Simulation summary

| Crystal | Space group | Case | Functional | Remark | Result |
|---|---|---|---|---|---|
| ordered Ge0.625Si0.375 | P3m1 | -3.6% uniaxial strain along [0001] | GFN1-xTB (tight binding) | - | strain energy per atom 11.87 meV atom⁻¹; uniaxial tensile stress (negative in compression) -4.539 GPa |
| ordered Sn0.25Si0.75 | P-4m2 | +1.5% biaxial strain in the (001) plane | GFN1-xTB (tight binding) | - | strain energy per atom 3.152 meV atom⁻¹; average in-plane stress (σ_xx + σ_yy)/2 (tensile > 0) 1.375 GPa |
| ReY3B7 | Cmcm | -2.4% biaxial strain in the (001) plane, other dimensions held | PET-OMat-S (machine-learned potential) | - | strain energy per atom 18.29 meV atom⁻¹; average in-plane stress (σ_xx + σ_yy)/2 (tensile > 0) -10.81 GPa |
| CoFe7 | Immm | +0.5% biaxial strain in the (001) plane | MEAM (force field) | - | strain energy per atom 0.653 meV atom⁻¹; average in-plane stress (σ_xx + σ_yy)/2 (tensile > 0) 1.776 GPa |
| gamma-trisilicon tetranitride | Fd-3m | -1.5% biaxial strain in the (001) plane | PBEsol | - | strain energy per atom 7.136 meV atom⁻¹; average in-plane stress (σ_xx + σ_yy)/2 (tensile > 0) -9.410 GPa |
| Al6TaTi | P4/mmm | +1% biaxial strain in the (001) plane | PET-MAD-S 1.6 (machine-learned potential) | - | strain energy per atom 2.656 meV atom⁻¹; average in-plane stress (σ_xx + σ_yy)/2 (tensile > 0) 2.662 GPa |
| Al3GaP4 | Cm | +3.6% uniaxial strain along [010] | PET-MAD-S 1.6 (machine-learned potential) | - | strain energy per atom 10.10 meV atom⁻¹; uniaxial tensile stress (negative in compression) 4.395 GPa |
| Nb3CrN4 | Imm2 | -1.5% biaxial strain in the (010) plane, other dimensions held | RPBE | doubtful: it includes the strain energy of another functional's geometry | strain energy per atom 39.32 meV atom⁻¹ |